Calculated properties

crystal  symmetry  system  functional  remark  result
reaction MoO2(acac)2(g) + 11 N2H4(g) → Mo(s) + 4 HCN(g) + 6 CO(g) + 18 NH3(g)  -  acac: acetylacetonate  ωB97M-V with measured sublimation enthalpies  this method missed its lab check  enthalpy change of the reaction at 298 K -7.83 eV
non-polar orthorhombic (Pbcn) HfO2 with Al on 12.5% of the cation sites, Si on 6.25% of the cation sites and compensating vacancies on 3.12% of the O sites  -  stress-free, one quasi-random Hf26Al4Si2O62 cell  HSE06 on r2SCAN+rVV10 geometries  not checked against measurements  highest occupied level relative to that of the polar Pca2_1 phase, aligned at the anions -0.04 eV; conduction-band-minimum shift from the polar Pca21 phase's value, anion-aligned 0.23 eV
AlAs (aluminum arsenide)  No. 216  Zn_i at the As-terminated core of the 90° Shockley partial, Burgers vector 1/6⟨112⟩, line along ⟨110⟩, glide plane (111), core structure: glide set, with the double-period reconstruction, one defect per 16.1 Å of line  HSE06 on r2SCAN geometries  not checked against measurements; includes the potential of a charged line, which depends on the cell  charge transition level ε(0/-2) at the dislocation core, relative to the bulk VBM 0.82 eV
tetragonal (P42/nmc) ZrO2 with Sc on 12.5% of the cation sites and compensating vacancies on 3.12% of the O sites  -  clamped to the polar phase's (111) plane at 0% biaxial strain, in its own lowest orientation, one quasi-random Zr28Sc4O62 cell  r2SCAN+rVV10  -  crystal volume per cation-sublattice site 33.30 Å^3; average biaxial film stress σ_f (compressive negative) 1.0 GPa
Co(iPr-dad)2 adsorbed on Si-terminated CoSi2(111) precovered with 4.0 CH3 per nm²  -  1.49 nm² cell, iPr-dad: 1,4-diisopropyl-1,4-diazabutadiene  r2SCAN+rVV10//rev-vdW-DF2  the same calculation in rev-vdW-DF2 missed its lab check on clean surfaces  binding energy to the surface (negative if bound) -0.88 eV; change in adsorption energy relative to the clean surface (positive = weaker binding) 0.56 eV
glassy TiSi₂O₆  -  one NO molecule, at one cell's bottleneck, in a ring of 3 Ti, 4 Si and 7 O atoms, centred 1.97 Å from the nearest atom of the undisturbed glass, closest contact N to O 2.40 Å, at the transition state  r2SCAN+rVV10  a learned potential made the glass; the search can miss sites where the gas takes an electron or reacts  sum of the net Bader charges of the molecule's atoms -0.02 e; fraction of the gas-phase spin moment remaining localized on the molecule 0.95; bond length r of the molecule 1.165 angstrom; max. atomic displ. (host atoms) 0.48 angstrom; glass strain energy 0.36 eV
HfO2  Pca21  Ti on Hf's site next to Zr on Hf's site, charge -2, spin 1, about C1 symmetry, nucleus: O with 1 Zr at 2.04 Å and 2 Hf at 2.10 to 2.14 Å, 3.56 Å from the atom with the most spin  HSE  the electron may be partly the host's own  ¹⁷O isotropic hyperfine coupling constant -2.62 MHz; anisotropic ¹⁷O hyperfine coupling constant b (A∥ = a + 2b) -0.62 MHz; ¹⁷O quadrupole coupling constant 1.43 MHz; electric field gradient asymmetry parameter 0.59; atomic spin population (Voronoi partitioning) 0.012 electrons; l = 0 projected spin population in the atom's PAW sphere 0.001 electrons
wurtzite BeO  P63mc  Au on Be's site  r2SCAN with HSE06 band edges  such peaks were too low in GaN; this method missed its lab check on levels  peak emission energy E_em for electron capture at charge 0 (if radiative) 4.78 eV
otherwise uncovered (101̄0) GaN at a lateral lattice strain of +1.5%  -  reaction CH3* + H* → CH4(g) (recombinative desorption) at two bonded surface atoms (Ga-CH3 and N-H), 1.35 nm² surface cell  transition-state theory on rev-vdW-DF2//r2SCAN+rVV10  r2SCAN+rVV10 missed its lab check on barriers  lg(k/s⁻¹) at 700 °C 1.9; lg(k/s⁻¹) at 900 °C 3.9; lg(k/s⁻¹) at 1100 °C 5.3
rutile SnO₂  No. 136  Zn at the Sn position (Zn_Sn), overall spin moment 3 μB when the defect charge is +1, 2 μB when it is 0  HSE  the same atoms are lower as another defect; such values missed their lab check  energy released on relaxing charge state +1 from the equilibrium geometry of charge state 0 to its own 0.87 eV; Huang–Rhys factor for lattice relaxation after the charge-state change 0 → +1, evaluated in charge state +1 27; effective phonon energy ħΩ in charge state +1, along the +1/0 configuration coordinate 25 meV; energy released on relaxing charge state 0 from the equilibrium geometry of charge state +1 to its own 1.11 eV; Huang–Rhys factor for lattice relaxation after the charge-state change +1 → 0, evaluated in charge state 0 32; effective phonon energy ħΩ in charge state 0, along the +1/0 configuration coordinate 29 meV
bond scission in CHCN* to give CH* and CN* on NiSi(010) with a mixed Ni–Si termination (axis convention b < a < c)  -  -  r2SCAN+rVV10//rev-vdW-DF2  the same calculation in rev-vdW-DF2 missed its lab check  transition-state energy relative to the adsorbed reactant 1.10 eV
monoclinic Ga₂O₃  -  F-Ca pair (F_O–Ca_Ga), charge +1, spin 1/2, on the O site with 3 Ga at a mean 1.91 Å and the Ga site with 6 O at a mean 2.00 Å, about C1 symmetry, nucleus: Ga with 6 O at 1.94 to 2.08 Å, 4.4 Å from the atom with the most spin  r2SCAN on HSE06 geometries  the isotropic part lacks core polarization; in a test radical the isotropic part was over 25% off the all-electron value  Fermi contact term for ⁶⁹Ga -15.3 MHz; ⁶⁹Ga anisotropic hyperfine parameter b (A∥ = a + 2b) 0.85 MHz
fluorinated wurtzite ZnO(10-10), with 11.9 F per nm²  -  ligand transfer F* + BI3 → I* + BFI2, which hands I to a top Zn atom (originally bonded to 4 F and 1 O), 1.34 nm² cell  transition-state theory on HSE06-D3(BJ)//r2SCAN+rVV10  r2SCAN+rVV10 missed its lab check on barriers; a higher saddle may lie on the way; the products lie above the transition state; the surface is metastable, as it has a lower form  log10 of the kinetic constant in s⁻¹ for the adsorbed molecule passing over the barrier at 150 °C 10.5; log10 of the kinetic constant in s⁻¹ for the adsorbed molecule passing over the barrier at 250 °C 10.9; log10 of the kinetic constant in s⁻¹ for the adsorbed molecule passing over the barrier at 350 °C 11.3
the Σ5 (110)/(7-10)[001] asymmetric tilt grain boundary in bcc Fe  -  -  RPBE  the same calculation in r2SCAN missed its lab check  GB energy 1.636 J m⁻²
TiSi₂ (titanium silicide)  No. 63  C bound to the Si vacancy, energetically preferred Si site, 2 Si and 2 Ti in the coordination shell of C  r²SCAN  rough, from a coarse k-mesh  relaxation volume ΔV_rel -8.7 Å^3
V_O with added N near the a-Al₂O₃/a-InGaZn₄O₇ interface  -  at a depth of 6.4 Å in amorphous InGaZn₄O₇ from interface 1  r²SCAN  one site in one model; a metastable level in HSE06; the glass itself may hold the carrier; includes a wider rearrangement of the stack; the same calculation in HSE06 missed its lab check  +3/+2 trap level above the valence band edge of amorphous InGaZn₄O₇ 0.41 eV
amorphous In-Ga-O with In:Ga = 2:1  -  In atom (bonded to 5 O and 1 H; to 6 O without the defect; 2.07 Å from the defect) at an O vacancy holding one H (charge -1; as H on metal; the missing O was bonded to 4 In; nearest metals In at 2.1 Å, In at 2.2 Å, In at 2.3 Å, In at 2.4 Å and Ga at 2.7 Å)  r²SCAN  not checked against measurements; a learned potential made the glass; it may ionize in a larger cell; metals trap two of the electrons, and in HSE06 such forms are almost never as stable as charge +1; without the cell's charged background, about 0.2 eV higher per unit of positive charge; with the core hole its sign may differ  initial-state In 1s core-level binding energy shift relative to the In average in the defect-free film 0.22 eV; initial-state chemical shift of the In 1s XPS binding energy from the same atom's defect-free value 0.08 eV
H-terminated Si(100)-(2×1) (one H per dimer atom)  -  band of the bend of SiH bonded to three Si (10 modes per cell) at the reacting site before the step Si-H* + Hf(MeCp)2Me(OMe) → Si-Hf(MeCp)2(OMe)* + CH4, cell area 1.2 nm²  r2SCAN+rVV10  not checked against measurements  infrared band strength per cell for out-of-plane polarisation 1.1 km/mol
ZrCl₄ adsorbed on a bare RuO₂(110) slab  -  non-dissociative adsorption, θ = 0.85 nm⁻²  rev-vdW-DF2  partly dissociated, with a bond stretched by over 18%  shortest Zr(adsorbate)-O(surface) bond length 2.10 angstrom
amorphous In-Zn-O with In:Zn = 1:5  -  O atom (bonded to 2 In and 2 Zn; 3.74 Å from the defect) at interstitial H (charge +1; as a hydroxyl; nearest metals Zn at 2.2 Å, Zn at 2.3 Å, Zn at 2.4 Å, Zn at 2.5 Å and Zn at 2.6 Å)  LAK on r2SCAN geometries  such values missed their lab check; a learned potential made the glass  ¹⁷O quadrupolar coupling constant C_Q 1.89 MHz
Cl elimination from adsorbed PtCl₂(CO)₂ to adsorbed PtCl(CO)₂ on Si-terminated PtSi(011) (lattice axes b < a < c) carrying 5.7 I/nm²  -  surface cell area 1.58 nm²  harmonic transition-state theory on rev-vdW-DF2  this method missed its lab check on clean surfaces' barriers; the surface itself rearranges; it may split as it lands; the barrier may be far too high, as the top wasn't joined to the reactant; no saddle, as the path falls straight to the products; may be too fast, as any rise to the separated fragments isn't counted  decadic logarithm of the forward rate coefficient in s⁻¹ at 200 °C 4.7; decadic logarithm of the forward rate coefficient in s⁻¹ at 300 °C 6.0; decadic logarithm of the forward rate coefficient in s⁻¹ at 400 °C 7.0
subsurface C interstitial in Ru(101̄1)  -  areal carbon concentration 1.5 nm⁻², lowest-energy configuration with the atom 2.15–4.3 Å below the surface  r2SCAN+rVV10 on rescaled rev-vdW-DF2 geometries  the same calculation in rev-vdW-DF2 missed its lab check on pure metals  energy change on absorbing C from CH₄(g) and releasing 2 H₂(g) (negative if energetically favourable) 2.78 eV; energy relative to adsorbed C 2.22 eV
a Si dangling bond (backed by two Si and one O) near the interface of HfO2 on Si(001)  -  0.4 Å into the Si from interface 1, the upper (001) face of Si against HfO2, total charge 0, reaction: Si• + HCl → Si-Cl + H  HISS  one path at one site in one model; the released atom ends up bonded, not free; an end point may not be fully relaxed; more than one step, with one saddle converged; the path dips below its start; not checked against measurements  forward barrier height 0.18 eV
alpha-quartz SiO₂  No. 154  Ge-Al pair (Ge_Si–Al_Si), total magnetic moment 2 μB for q = +1 and 1 μB for q = 0, metastable configuration at q = +1  HSE  the pair isn't bound at some charges  (+/0) donor level above the valence band 0.05 eV; (+/0) donor level below the conduction band 7.77 eV
H elimination from adsorbed Si₃H₈ to adsorbed SiH₃SiH₂SiH₂ on Si-terminated RhSi(011) (MnP-type, lattice axes b < a < c) carrying 10.1 F/nm²  -  surface cell area 1.58 nm²  harmonic transition-state theory on RPBE//rev-vdW-DF2  the layer has a lower arrangement that the search missed; the surface itself rearranges; counts from the reactant's rearranged layer; may include a further rebuilding of the surface; a lower path, on which other bonds change too, may exist; the barrier may be too low, as DFT didn't follow the whole path; any barrier to entering the layer is left out; DFT didn't follow the whole path  log10 of the reactive sticking probability at 300 °C, assuming no blocking by the layer -14.1
uncovered (111) face of iridium  -  C atom (bonded to 3 H and C; one of 3 alike) of intact adsorbed dicobalt hexacarbonyl tert-butylacetylene, surface coverage 0.63 nm⁻²  RPBE ΔSCF on r2SCAN+rVV10 geometries  its lab check passed, but had no case like this; partly dissociated, with a bond stretched by over 18%; at best metastable, as a reacted form is lower  C 1s core-level binding energy (CLBE, Fermi-level reference, aligned to one measured peak) 283.49 eV
antipolar o-Hf₀.₅Zr₀.₅O₂ (210) film (Pbca, freestanding, 8 cation layers thick)  -  hkl relative to a 10.0 Å × 5.2 Å × 5.1 Å cell, alternating Hf and Zr cation planes, each surface covered with 6 H₂O per 73 Å² cell  one-shot HSE06 on r2SCAN+rVV10 orbitals and geometries  this method missed its lab check; sensitive to the arrangement of H; the k-mesh can miss a band edge  bulk-referenced IP of the surface with the higher vacuum energy 7.23 eV; bulk-referenced IP of the surface with the lower vacuum energy 7.07 eV
β-Si₃N₄ (0001) facet functionalized with OH at 6.0/nm² and NH at 6.0/nm²  -  surface N atom (bonded to 2 H and 2 Si; donating 2 H bonds to O; 1.3 Å below the adsorbate-free surface's top heavy atom) beside intact adsorbed BCl3, surface coverage 0.67 nm⁻²  r2SCAN+rVV10  the surface is metastable, as it has a lower form; a bond of the surface opens  internuclear distance of the nitrogen-hydrogen bond 1.04 angstrom; shortest N-Si bond distance 1.81 angstrom; largest bond length d(N–Si) 1.84 angstrom; H···O length of the shortest donated hydrogen bond 1.74 angstrom
rock-salt AlN co-doped with 12.5 at.% Li and 12.5 at.% P (cation basis)  -  zero stress, one Al₃₆Li₆P₆N₄₈ special quasirandom structure (SQS)  r²SCAN  not checked against measurements  unit-cell parameter a 4.041 angstrom
B1 MgO  -  Na-N pair (Na_Mg–N_O), charge +1, spin 1/2, about Cs symmetry, nucleus: O with 1 N at 1.46 Å and 4 Mg at 2.01 to 2.26 Å, 1.46 Å from the atom with the most spin  HSE  this charge is never the stable one  ¹⁷O isotropic hyperfine coupling constant -12.0 MHz; anisotropic ¹⁷O hyperfine coupling constant b (A∥ = a + 2b) -21.7 MHz; ¹⁷O quadrupole coupling constant -13.4 MHz; electric field gradient asymmetry parameter 0.27; atomic spin population (Voronoi partitioning) 0.107 electrons; l = 0 projected spin population in the atom's PAW sphere 0.002 electrons
the gas-phase silylation NbH3Cp2 + Si2H6 → NbH2(SiH3)Cp2 + SiH4  -  -  ωB97X-D3(BJ)  -  ΔS_rxn at 298 K and 1 bar -27.4 J/(mol K); ZPE contribution to the enthalpy of reaction 2.8 kJ/mol
amorphous In-Ga-Zn oxide (In:Ga:Zn = 2:1:1)  -  O atom (bonded to 1 In, 1 Ga and 1 Zn; 3.40 Å from the defect) at an O vacancy with one H 3.7 Å away (charge -1; as H on metal; the missing O was bonded to 1 In, 1 Ga and 1 Zn; the metals nearest to the vacant site are In at 2.2 Å, In at 2.6 Å, Ga at 3.3 Å, Zn at 3.6 Å and Ga at 3.8 Å)  LAK on r2SCAN geometries  such values missed their lab check; a learned potential made the glass; it may ionize in a larger cell; metals trap two of the electrons, and in HSE06 such forms are almost never as stable as charge +1; includes a lasting rearrangement of the glass  ¹⁷O quadrupolar coupling constant C_Q 3.65 MHz